Computed values

[RPBE ΔSCF on r²SCAN+rVV10 geometries] gaseous pyrrolidine, C atom (bonded to 2 H and 2 C; one of 2 alike), isolated gas-phase molecule: C 1s ionization potential (IP, relative to vacuum, aligned to one experimental line) = 290.42 eV, C 1s binding energy shift relative to C bonded to 4 H in gas-phase CH4 = -0.42 eV
[ωB97M-V without VV10//ωB97X-D3(BJ)] gaseous AlMe(SMe), name: (methanethiolato)(methyl)aluminium: permanent dipole moment (PDM) = 1.38 D
[r²SCAN-D4/SMD//B3LYP-D4 with 12 explicit outer waters] aqueous protolytic equilibrium [Mo(OH)(H2O)5]²⁺ ⇄ [Mo(OH)2(H2O)4]⁺ + H⁺ (remark: the same calculation in ωB97M-V/SMD missed its lab check; the method's mean absolute error on like measurements is 2.6 log units): negative base-10 logarithm of the acid dissociation constant at 25 °C = 3.1
[RPBE on r²SCAN+rVV10 geometries] one Ti atom on free-standing pristine graphene, at 6% biaxial tension (remark: the same calculation in r2SCAN+rVV10 missed its lab check): maximum binding energy over all sites, relative to the free atom (positive = bound) = 1.88 eV, transition-state energy relative to the isolated atom, for passage through the sheet = 2.68 eV
[ωB97M-V//ωB97X-D3(BJ)] gas-phase dissociation Hf(NMe2)3(NEtMe)⁻ → Hf(NMe2)2(NEtMe)⁻ + NMe2 (remark: not checked against measurements; the ion is at best metastable): ΔE of dissociation at 0 K = 3.35 eV
[r²SCAN + T-matrix and Boltzmann transport] alpha-Al2O3 (R-3c), ruthenium on the aluminum site (RuAl), BTE-RTA, T = 300 K, q = -1, n_def = 1e20 cm⁻³, carrier-phonon scattering not included (remark: this method missed its lab check on dopants that give free carriers; the defect's scattering is probably a little low): upper cutoff frequency for 50% of the cumulative phonon thermal conductivity = 3.9 THz, phonon mean free path ℓ at which the normalised accumulated κ is 50% = 49 nm
[a collision-limit estimate on PBE0-D3(BJ)] gas-phase reaction WCp(CO)2(NO) → WCp(CO)(NO) + CO (remark: not checked against measurements; a ground state's spin is unsure): log10 k∞ (s⁻¹), upper bound, 200 °C = -11.8, log10 k∞ (s⁻¹), upper bound, 300 °C = -6.5, log10 k∞ (s⁻¹), upper bound, 400 °C = -2.9
[r²SCAN-D4//ωB97X-D3(BJ)] gas-phase dissociative electron attachment e⁻ + PhOMe → C7H7O (SMILES [CH2]Oc1ccccc1) + H⁻, parent molecule: anisole (remark: not checked against measurements): thermochemical threshold at 0 K = 3.25 eV
[HSE06 ΔSCF on r²SCAN geometries] amorphous multicomponent oxide with In, Ga and Zn cations in a mole ratio of 2:1:3, Zn atom (neighbours O at 1.87, 2.06 and 2.09 Å; H at 1.61 Å; nearest metal Zn at 2.70 Å; 1.61 Å from the defect) at interstitial H (charge -1; as H on metal; nearest metals Zn at 1.6 Å, Zn at 1.9 Å, Zn at 2.1 Å, Zn at 2.3 Å and Zn at 3.0 Å) (remark: not checked against measurements; a learned potential made the glass; usually not the lowest form at this charge; without the cell's charged background, about 0.2 eV higher per unit of positive charge): Zn 2p core-level binding energy shift relative to the Zn average in the defect-free film = -0.12 eV
[detailed balance with unit sticking on r²SCAN+rVV10//rev-vdW-DF2] TiBr3 adsorbed on Al-terminated γ-TiAl(110) (remark: the same calculation in rev-vdW-DF2 missed its lab check on binding energies; the energy of spin polarization is rev-vdW-DF2's; the slab's lower magnetic state isn't used): lg(k_des/s⁻¹) at T = 200 °C = -11.1, lg(k_des/s⁻¹) at T = 300 °C = -6.1, lg(k_des/s⁻¹) at T = 400 °C = -2.6
[r²SCAN+rVV10] wurtzite ZnO co-doped with Li (4.17% of cation sites) and Ga (4.17% of cation sites), cell and ions relaxed to zero stress, single Zn44Li2Ga2O48 SQS cell (remark: this method missed its lab check): ε∞,⊥ = 4.26, εzz^∞ (z ∥ c) = 4.32
[HISS + transition-state theory with a kT/h prefactor] an As dangling bond (backed by one Al, one Ga and one In) near the interface of Al2O3 on As-terminated In0.5Ga0.5As(001), 1.0 Å into the In0.5Ga0.5As from interface 2, the lower As-terminated (001) face of In0.5Ga0.5As against Al2O3, total charge 0, reaction: As• + NH3 → As-NH2 + H (remark: one path at one site in one model; the dangling bond's spin starts on another atom; the bonds that change differ from those named; the released atom ends up bonded, not free; not checked against measurements): log10 of the zero-point-energy-corrected forward reaction frequency in Hz (s⁻¹) at 125 °C = 1.0, log10 of the zero-point-energy-corrected forward reaction frequency in Hz (s⁻¹) at 400 °C = 6.1, common logarithm of the zero-point-corrected back-reaction rate in s⁻¹ at 125 °C = -5.5, common logarithm of the zero-point-corrected back-reaction rate in s⁻¹ at 400 °C = 2.2
[r²SCAN+rVV10] Ti-doped polar orthorhombic Hf0.5Zr0.5O2 (Pca2₁) with Ti on 6.25% of cation sites, uniform cation-plane-crossing switching path through Pbcm (oxygen crosses), (111) film, ε_biax = -1%, one quasirandom Hf15Zr15Ti2O64 cell: VTS per cation = 32.27 Å³, calculated band gap (at the transition state) = 3.5 eV
[r²SCAN+rVV10] pristine tetragonal SrTiO3(001) with TiO2 termination, etch step CF4(g) → CF2 (on 1 O) + 2 F (each on 1 Ti) (CF4 breaking its C-F bond), periodic surface cell, 1.21 nm² in area (remark: not checked against measurements): E(TS) − E(adsorbed state) = 2.03 eV, ETS relative to the separated reactants = 1.68 eV, reverse reaction barrier = 3.86 eV, overall barrier height, max(Ej − Ei) for state j after state i = 2.03 eV
[r²SCAN + one-dimensional multiphonon theory with HSE06 coupling] m-ZrO2, mercury on the zirconium site (HgZr), total magnetization (μB): 0 for q = 0, 1 for q = -1, metastable minimum for q = 0 (remark: a lower electronic state was found; one charge is never the lowest (negative U); the host also self-traps holes; near or past the s-wave limit, so it only shows fast capture; such values missed their lab check badly, and real capture can be far faster): direct nonradiative multiphonon hole capture cross section at T = 300 K, initial charge state -1 = 7.7e-15 cm²
[transition-state theory on rev-vdW-DF2//r²SCAN+rVV10] bare W(110), H2O adsorbed on a full inhibitor layer of hexafluoroacetylacetone (enol) (bound by Hhfac → C5HO2F6* + ½ H2; 2.0 per nm²), 1.48 nm² cell, gas at 10 Pa (remark: r2SCAN+rVV10 missed its lab check on layers' densities and losses): log10 of the equilibrium fractional coverage of the molecular (non-dissociated) precursor state at 250 °C, ignoring its reactions = -2.9